Computed values

At the HSE06 hybrid DFT level, the niobium–silicon complex (NbZr–SiZr) in monoclinic zirconia in #14 (remark: some electrons of Si_Zr(-2) may be the host's own) shows an association energy (n-type limit, E_F = E_c, energy cost of separating the pair) of -0.17 eV. According to r2SCAN+U, the (101) surface of ZnNi9O10 in P-1 (ending in 2 O (out of Ni2O2) over 2 Ni (out of Ni2O2), Ni2O2 and ZnNiO2) has a local moment on the nickel atoms nearest the surface of 1.60 μ_B. According to DD-RSH-CAM, lithium replacing cadmium (LiCd) in ordered Cd0.25Zn0.75Se in #38 (remark: further charges may be stable) has a (+1/−1) charge transition level above the VBM of 0.24 eV and a (+1/−1) charge transition level below the CBM of 2.37 eV. At the r2SCAN meta-GGA level, Ba5Cr5O14(01-11) surface in #164 (terminated by Ba over Ba and O) shows a vacuum work function of 1.76 eV. At the HSE06 hybrid DFT level, the (110) surface of AgMg2InS4 in I-42m (ending in Mg2S2 over AgInS2, from the bulk band edges) shows an E_vac − E_VBM of 6.76 eV. According to r2SCAN+rVV10, C4H4ILiO5 in P21/c has a calculated monolayer bandgap E_g of 2.93 eV, a calculated monolayer direct band gap of 2.99 eV and a calculated E_g (monolayer, with SOC) of 2.76 eV. According to r2SCAN meta-GGA, ZnHfN2(100) surface in #141 (terminated by ZnHfN2 over ZnHfN2, from the bulk band edges) has an electron affinity of 2.71 eV. At the r2SCAN meta-GGA level, the (010) surface of Ag2ZnSiO4 in Pc (ending in O over AgZnO) shows a γ_surf of 0.65 J m-2. According to DD-RSH-CAM, interstitial H in Ga3AlO6 in P-1 has a (+1/−1) charge transition level above the VBM of 5.43 eV and a (+1/−1) charge transition level below the CBM of 0.86 eV. According to HSE06 hybrid DFT, a chemically disordered alloy of Al0.75Ga1.25Se3 in #9 has a calculated band gap in the presence of spin-orbit coupling of 2.35 eV and a calculated bandgap bowing coefficient b of 0.40 eV. At the HSE06 hybrid DFT level, BaCaSi(101) surface in #62 (terminated by Ba over Si, Ba and Ca, from the bulk band edges) shows an E_vac − E_VBM of 2.57 eV. At the HSE06 hybrid DFT level, interstitial Lu in Lu3B5O12 in Pmna shows a (0/−1) charge transition level above the VBM of 6.92 eV and a (0/−1) charge transition level below the CBM of 0.25 eV. According to HSE06 hybrid DFT, the aluminum–sulfur complex (AlSi–SO) in alpha-quartz silica (remark: Al_Si–S_O(+3) may not be converged; S_O(+2) may not be converged; the host may rearrange around S_O(+2)) has an association energy (Al_Si[+1] + S_O[+2] ⇌ (Al_Si–S_O)[+3], energy cost of separating the pair) of 4.02 eV. At the RPA+ on HSE06's orbitals level, diffusion of interstitial sulfur in ZnO (zinc oxide) (neutral) (remark: this method missed its lab check) shows a migration energy for three-dimensional diffusion of 0.82 eV. At the HSE06 hybrid DFT level, interstitial Ru in 2H-WS2 in P63/mmc shows a ZPL position for electron capture by a center of charge +1 of 1.04 eV, a lattice relaxation energy for electron capture by the +1 charge state of 0.13 eV, a mean phonon energy E_ph for capture of an electron by the +1 charge state of 38 meV, a lower bound on the Huang–Rhys factor S for electron capture in charge state +1 of 3.3, a classical electron capture barrier ΔE_b (initial charge +1) of 1.65 eV and a luminescence peak if a centre of charge +1 captures an electron radiatively of 0.91 eV. According to r2SCAN meta-GGA, Ca2AuGa7(112) surface in #99 (terminated by AuGa over Ca2Ga4) has a vacuum work function of 3.97 eV.